Q: What does r2SCAN give for CaNi4O8 (space group F-43m, cubic) (no spin)?
A: The density is 4.72 g/cm³, the cohesive energy is 4.55 eV/atom and the states at Fermi level is 1.106 per eV per atom.

Q: What does r2SCAN give for Ca2Si3S (space group R-3m)?
A: The density is 2.45 g/cm³, the energy above competing phases is 33 meV/atom and the cohesive energy is 4.53 eV/atom.

Task: estimate the r2SCAN result for Y2Ti2Si3 (space group R-3m, rhombohedral).
Answer: density 3.92 g/cm³, energy above competing phases 315 meV/atom, cohesive energy 5.04 eV/atom and states at Fermi level 0.48 per eV per atom

Task: estimate the r²SCAN+rVV10 result for ReBrCl3 (space group Pbca).
Answer: density 4.83 g/cm³, energy above competing phases 15 meV/atom and cohesive energy 3.44 eV/atom

Task: estimate the r2SCAN result for TiNi2Si2Bi (space group P63/mmc, hexagonal).
Answer: density 7.49 g/cm³, energy above competing phases 306 meV/atom, cohesive energy 4.56 eV/atom and states at Fermi level 0.46 per eV per atom

Q: What does r2SCAN give for Ca3RuCu2 (space group P21/m, monoclinic)?
A: The density is 3.82 g/cm³, the energy above competing phases is 80 meV/atom, the cohesive energy is 3.39 eV/atom and the states at Fermi level is 0.61 per eV per atom.

Q: What does r²SCAN+rVV10 give for PtWCl6 (space group Pmmm, orthorhombic)?
A: The density is 4.56 g/cm³, the energy above competing phases is 179 meV/atom and the cohesive energy is 3.60 eV/atom.

Task: estimate the r2SCAN result for Au2RuO6 (space group P-4n2, tetragonal).
Answer: density 8.52 g/cm³, energy above competing phases 85 meV/atom and cohesive energy 3.75 eV/atom

Q: What does r²SCAN+rVV10 give for Zn2Al2PN5 (space group P21, monoclinic)?
A: The density is 4.58 g/cm³, the energy above competing phases is -20 meV/atom and the cohesive energy is 4.89 eV/atom.

Task: estimate the r²SCAN+rVV10 result for AgC2Sb (space group Cc, monoclinic).
Answer: density 6.25 g/cm³, energy above competing phases 61 meV/atom, cohesive energy 5.28 eV/atom and states at Fermi level 0.19 per eV per atom

Task: estimate the r2SCAN result for ZrMoGa3 (space group C2/m).
Answer: density 7.99 g/cm³, energy above competing phases 40 meV/atom, cohesive energy 4.39 eV/atom and states at Fermi level 0.37 per eV per atom

Q: What does r2SCAN give for cuprokalininite (CuCr2S4)?
A: The density is 4.13 g/cm³, the energy above competing phases is -61 meV/atom, the cohesive energy is 4.13 eV/atom and the states at Fermi level is 0.28 per eV per atom.